* NaAgS (No. 216): PET-MAD-S 1.6+D3(BJ) (machine-learned potential) average volume per atom 20 Å³ per atom
* AgCuHgSiSe4 (I-4): AM05 enthalpy of formation -0.3 eV per atom
* Y₃CuS₆ (No. 2): r2SCAN+D3(BJ)-ATM (remark: doubtful: the gap is so narrow that the bands may be inverted) conduction-band effective mass 1.07 mₑ
* HgMgC4N4S4 (I-4): DFT-PBEsol compression modulus 5 GPa
* Ga3Al2P2Sb3 (R3m), +1% biaxial strain in the (0001) plane: DFT-PBEsol strain energy 2.166 meV atom⁻¹, direction-averaged in-plane stress σ_ip (positive for tension) 1.361 GPa
* MgIn₂GeN₄ (No. 121): PET-MAD-S 1.6+D3(BJ) (machine-learned potential) lowest optical-branch frequency at the BZ center (negative for an imaginary mode) 143.6 cm⁻¹, lattice thermal conductivity at 300 K, averaged over x, y and z 60.93 W m⁻¹ K⁻¹, lattice thermal conductivity perpendicular to the c axis at 300 K 63.21 W m⁻¹ K⁻¹, κ_ph ∥ c at 300 K 56.37 W m⁻¹ K⁻¹, mean phonon thermal conductivity κ_ph at 300 K, excluding phonon-isotope scattering 63.41 W m⁻¹ K⁻¹
* PbZrO₃ (No. 11), at 16 gigapascals: DFT (LDA) calculated minimum direct band gap 2.844 eV
* YTlSe3 (R3m): rev-vdW-DF2 lowest optical-branch frequency at the BZ center (negative for an imaginary mode) 19.94 cm⁻¹
* ordered Mo₀.₅W₀.₅Au₅ (No. 12): MACE-MPA-0 (machine-learned potential) isotropic aggregate V_S 1.367 km s⁻¹, Debye temperature (elastic) 176.8 K
* Li₂GaBO₄ (No. 82): MACE-MPA-0 (machine-learned potential) shear modulus (VRH average) 66.94 GPa, E_VRH 167.2 GPa, elastic tensor component C11 185.3 GPa, elastic tensor component C12 44.65 GPa, elastic tensor component C13 96.48 GPa, elastic tensor component C33 157.4 GPa
* SrN3I (P21/m): BEEF-vdW enthalpy of formation -0.7 eV per atom
* HfZr₃N (No. 221): PET-OMAD-S (machine-learned potential) longitudinal sound speed in the polycrystalline material 4.915 km s⁻¹, isotropic aggregate V_S 2.528 km s⁻¹, Debye temperature (elastic) 320.3 K
* rhombohedral BN, at 1.5 gigapascals: r2SCAN+rVV10 lowest optical-branch frequency at the BZ center (negative for an imaginary mode) 754.2 cm⁻¹, lattice thermal conductivity at 300 K, averaged over x, y and z 298.2 W m⁻¹ K⁻¹, lattice thermal conductivity perpendicular to the c axis at 300 K 439.9 W m⁻¹ K⁻¹, mean phonon thermal conductivity κ_ph at 300 K, excluding phonon-isotope scattering 362.2 W m⁻¹ K⁻¹; vs lab value: BN (hexagonal, P63/mmc) at ambient pressure: thermal conductivity = 585 W/(m K) (in the basal plane, bulk, boron-10 isotopically enriched); BN (phase not stated) at ambient pressure: thermal conductivity = 60 W/(m K) (ceramic, 298 to 373 K)
* BeCdGe₂P₄ (No. 82): DFT-HSE06 compression modulus 83 GPa
* ZnPbP₂ (No. 122), (001) biaxial strain, ε = +1%: DFT (LDA) strain energy 1.561 meV atom⁻¹, direction-averaged in-plane stress σ_ip (positive for tension) 1.056 GPa
* PtNiGeSi (No. 25), at 2.5 gigapascals: SOGGA average DOS within approximately ±0.2 eV of the Fermi level 0.247 states/eV per atom, Fermi-surface average of v_F 6.273 10⁵ m/s